Computed values

r2SCAN gives the (110) face of half-Heusler YbPdBi (11.7 Å film) (remark: doubtful) a surface formation energy of 0.9 J/m^2.
r2SCAN+SOC gives the (010) face of Ag1 Au3 Sr2 (#8) (7.1 Å film) (remark: doubtful: it includes the strain energy of another functional's geometry) a surface formation energy of 0.9 J/m^2.
HSE06 predicts that the (010) face of Co1 Ge1 Mn1 (#62) (7.4 Å film) (remark: doubtful: it includes the strain energy of another functional's geometry) has a surface formation energy of 1.2 J/m^2.
rMS-RPBEl predicts that the (001) face of Ag1 Hf1 Sc1 (#62) (6.0 Å film) (remark: doubtful: it includes the strain energy of another functional's geometry) has a surface formation energy of 2.0 J/m^2.
LDA predicts that the (101) surface of NiCuIn4 (P4/mmm) (10.7 Å film) (remark: doubtful: it includes the strain energy of another functional's geometry) has a surface formation energy of 1.0 J/m^2.
PBEsol gives the (100) face of Hf1 Mg1 Pt2 Sr1 (#119) (6.5 Å film) a surface formation energy of 1.2 J/m^2.
PBEsol predicts that the (110) surface of PdNiSb (F-43m) (6.2 Å film) has a surface formation energy of 1.3 J/m^2.
HSE06 predicts that the (100) face of As5 Ga6 P1 (#5) (11.9 Å film) has a surface formation energy of 0.7 J/m^2.